{"compound": "platinum dialuminide (PtAl2)", "space_group": "Fm-3m, #225", "system": "fluorite-type structure, in shear on (111) along [-1-12], other stresses relaxed", "method": "DFT (r2SCAN)", "remark": "not checked against measurements; approximate; only a few wavevectors were tested", "critical true stress σc (phonon instability occurs first) [GPa]": 2.46, "γ_eng at first instability [%]": 9.0}